{"formula": "Mg6TeSe5", "sg": "C2/m", "xc": "HSE12s", "theoretical lowest direct bandgap [eV]": 1.759}
{"formula": "C15H30InN3O3S3", "sg": "P-1", "case": "at 1.5 GPa", "xc": "mBEEF", "theoretical lowest direct bandgap [eV]": 4.208}
{"formula": "RbCaSbCl6", "sg": "P312, #149", "xc": "HSE06", "theoretical lowest direct bandgap [eV]": 4.466, "G_Hill [GPa]": 4.98, "Hill Young's modulus EH [GPa]": 13.21, "elastic stiffness constant C11 [GPa]": 26.68, "elastic stiffness constant C12 [GPa]": 16.21, "elastic stiffness constant C13 [GPa]": 8.58}
{"formula": "PbZrO3", "sg": "Amm2, #38", "case": "+1.5% shear strain between [100] and [010]", "xc": "EV93", "theoretical lowest direct bandgap [eV]": 3.357}